| Crystal | Space group | Functional | Result |
|---|---|---|---|
| monoclinic C7H9NOS | P21/c | r2SCAN+rVV10 | electrons per atom (filled shells, C 2p) 2.9; band centre from the valence band top (filled shells, C 2p) -4.56 eV; electrons per atom (filled shells, H 1s) 0.6; band centre from the valence band top (filled shells, H 1s) -5.62 eV; electrons per atom (filled shells, O 2p) 4.8; band centre from the valence band top (filled shells, O 2p) -2.85 eV |
| monoclinic Zn7Rh4La3 | C2/m | r²SCAN | electrons per atom (filled shells, La 5d) 2.5; band centre from the Fermi level (filled shells, La 5d) -2.59 eV; electrons per atom (filled shells, La 4f) 0.2; band centre from the Fermi level (filled shells, La 4f) -1.81 eV; electrons per atom (filled shells, Rh 4d) 8.6; band centre from the Fermi level (filled shells, Rh 4d) -2.32 eV |
| orthorhombic AlCu5Pt2 | Pbam | r²SCAN | electrons per atom (filled shells, Pt 5d) 9.2; band centre from the Fermi level (filled shells, Pt 5d) -3.84 eV; electrons per atom (filled shells, Cu 3d) 9.8; band centre from the Fermi level (filled shells, Cu 3d) -2.97 eV; electrons per atom (filled shells, Al 3p) 2.4; band centre from the Fermi level (filled shells, Al 3p) -4.77 eV |
| orthorhombic Au4Ag2Pd | Cmmm | r²SCAN | electrons per atom (filled shells, Pd 4d) 9.4; band centre from the Fermi level (filled shells, Pd 4d) -2.11 eV; electrons per atom (filled shells, Ag 4d) 9.9; band centre from the Fermi level (filled shells, Ag 4d) -4.60 eV; electrons per atom (filled shells, Au 5d) 9.8; band centre from the Fermi level (filled shells, Au 5d) -4.24 eV |
| monoclinic PtPd2Rh2Fe4 | C2/m | r²SCAN | electrons per atom (filled shells, Fe 3d) 6.5; band centre from the Fermi level (filled shells, Fe 3d) -3.41 eV; electrons per atom (filled shells, Rh 4d) 8.4; band centre from the Fermi level (filled shells, Rh 4d) -2.65 eV; electrons per atom (filled shells, Pd 4d) 9.3; band centre from the Fermi level (filled shells, Pd 4d) -3.39 eV |
| rhombohedral HfIn3Y3Te8 | R-3m | r2SCAN+rVV10 | electrons per atom (filled shells, Y 4d) 1.9; electrons per atom (filled shells, In 5s) 1.8; band centre from the Fermi level (filled shells, In 5s) -4.11 eV; electrons per atom (filled shells, In 5p) 1.1; electrons per atom (filled shells, Hf 5d) 2.7; electrons per atom (filled shells, Te 5s) 1.7 |
| Co22B6Sb | Fm-3m | r²SCAN | electrons per atom (filled shells, Co 3d) 7.8; band centre from the Fermi level (filled shells, Co 3d) -2.68 eV; electrons per atom (filled shells, B 2p) 2.8; band centre from the Fermi level (filled shells, B 2p) -4.68 eV; electrons per atom (filled shells, Sb 5s) 1.5; band centre from the Fermi level (filled shells, Sb 5s) -11.36 eV |
| YIrGa4Al | P4/mmm | r²SCAN | electrons per atom (filled shells, Y 4d) 2.5; band centre from the Fermi level (filled shells, Y 4d) -2.95 eV; electrons per atom (filled shells, Ir 5d) 8.1; band centre from the Fermi level (filled shells, Ir 5d) -3.34 eV; electrons per atom (filled shells, Ga 4s) 1.1; band centre from the Fermi level (filled shells, Ga 4s) -6.87 eV |
| rhombohedral PbK3Cs3I8 | R-3m | r2SCAN+rVV10 | electrons per atom (filled shells, Cs 5p) 6.0; band centre from the valence band top (filled shells, Cs 5p) -7.29 eV; electrons per atom (filled shells, K 3p) 6.0; band centre from the valence band top (filled shells, K 3p) -12.56 eV; electrons per atom (filled shells, Pb 6s) 2.0; band centre from the valence band top (filled shells, Pb 6s) -6.47 eV |
| tetragonal RuFe2Ti3 | P4/mmm | r²SCAN | electrons per atom (filled shells, Ti 3d) 2.9; band centre from the Fermi level (filled shells, Ti 3d) -2.28 eV; electrons per atom (filled shells, Fe 3d) 7.0; band centre from the Fermi level (filled shells, Fe 3d) -1.85 eV; electrons per atom (filled shells, Ru 4d) 7.4; band centre from the Fermi level (filled shells, Ru 4d) -2.89 eV |
| triclinic AlCdCl4 | P-1 | r2SCAN+rVV10 | electrons per atom (filled shells, Cd 4d) 10; band centre from the valence band top (filled shells, Cd 4d) -7.44 eV; electrons per atom (filled shells, Al 3p) 1.5; electrons per atom (filled shells, Cl 3p) 5.5; band centre from the valence band top (filled shells, Cl 3p) -3.08 eV |
| Sr6BiFe(BO3)6 | R-3 | r2SCAN+U | electrons per atom (filled shells, B 2p) 1.0; band centre from the valence band top (filled shells, B 2p) -4.43 eV; electrons per atom (filled shells, O 2p) 5.1; band centre from the valence band top (filled shells, O 2p) -2.79 eV |
| orthorhombic InNi2Gd2 | Cmmm | r²SCAN | electrons per atom (filled shells, Gd 5d) 2.2; band centre from the Fermi level (filled shells, Gd 5d) -2.24 eV; electrons per atom (filled shells, Gd 4f) 7.1; band centre from the Fermi level (filled shells, Gd 4f) -5.11 eV; electrons per atom (filled shells, Ni 3d) 8.9; band centre from the Fermi level (filled shells, Ni 3d) -1.88 eV |
| monoclinic Tl2H2S | C2/m | r2SCAN+rVV10 | electrons per atom (filled shells, Tl 6s) 1.8; band centre from the valence band top (filled shells, Tl 6s) -4.38 eV; electrons per atom (filled shells, Tl 6p) 1.0; electrons per atom (filled shells, H 1s) 1.0; band centre from the valence band top (filled shells, H 1s) -6.22 eV; electrons per atom (filled shells, S 3p) 4.6 |
| tetragonal CoTi2B2 | P4/mbm | r²SCAN | electrons per atom (filled shells, Ti 3d) 2.9; band centre from the Fermi level (filled shells, Ti 3d) -2.35 eV; electrons per atom (filled shells, Co 3d) 7.7; band centre from the Fermi level (filled shells, Co 3d) -2.47 eV; electrons per atom (filled shells, B 2p) 2.7; band centre from the Fermi level (filled shells, B 2p) -3.36 eV |
| tetragonal UNaCs2OF5 | I4mm | r2SCAN+U | electrons per atom (filled shells, O 2p) 4.7; band centre from the valence band top (filled shells, O 2p) -3.11 eV; electrons per atom (filled shells, F 2p) 5.6; band centre from the valence band top (filled shells, F 2p) -5.53 eV |